| compound | symmetry | case | functional | remark | result |
|---|---|---|---|---|---|
| Ba₂SrPt₃Sb₃ | R32 | - | PET-MAD-S 1.6 (machine-learned potential) | - | energy of formation -1.09 eV/atom |
| ordered Cd₀.₅Mg₀.₅Te (112̄0) | P3m1 | 7.0 Å thick film | GGA-PBE | - | mean distance to the nearest neighbour 2.782 Å; distance between the film's outermost nuclei 5.058 Å; shortest distance between two atoms 2.743 Å |
| magnesium stannide | - | (111) slab, ~12 Å thick, outermost Mg replaced by Ca | GGA-PBE | - | electron affinity 1.89 eV |
| FePt2Hg | P4/mmm | - | SevenNet-0 (machine-learned potential) | - | bulk modulus 131 GPa |
| ordered Ge₀.₂Si₀.₈ (100) | C2/m | 16.9 Å thick hydrogen-passivated film | HSE06@PBE | - | electron affinity 3.50 eV |
| ordered Cd₀.₅Zn₀.₅O | - | (112̄0) slab, thickness t ≈ 8 Å (ordered-cell indices) | HSE06@PBE | - | electron affinity 4.94 eV |
| KMgBi | - | (100) slab, ~7 Å thick, indexed on the ordered crystal's axes, outermost K replaced by In | GGA-PBEsol | - | ionization energy 4.54 eV |
| Janus SnSSe | P3m1 | sheet, 1 layer | PBE+D3 | doubtful | electron affinity 5.35 eV |